Computed values

Formula & Symmetry & System & Method & Remark & Result \\
\hline
tetragonal Ag-Cu compound Ag$_7$Cu & No. 139 & - & vdW-DF3-opt2 & doubtful & mean density of states in a window of roughly ±0.2 eV centred on E$_F$ 0.247 states/eV per atom \\
tetragonal Ti-Ta-W compound Ti$_2$TaW$_5$ & No. 131 & - & PET-MAD-S 1.6 (machine-learned potential) & - & elastic stiffness constant C$_{44}$ 74.03 GPa; Poisson's ratio (Hill) 0.354; longitudinal sound velocity v$_l$ (polycrystalline) 4.372 km s⁻¹; polycrystalline transverse sound velocity 2.076 km s⁻¹; elastic Debye temperature θ$_D$ 274.6 K \\
orthorhombic Au-Cu-Zn compound AuCuZn$_2$ & No. 59 & -2.4% (001) biaxial strain & HSE06 & - & mean density of states in a window of roughly ±0.2 eV centred on E$_F$ 0.219 states/eV per atom \\
tetragonal scandium silver copper fluoride ScAgCu$_2$F$_8$ & No. 82 & - & SCAN+rVV10 & - & theoretical band-gap energy 0.72 eV \\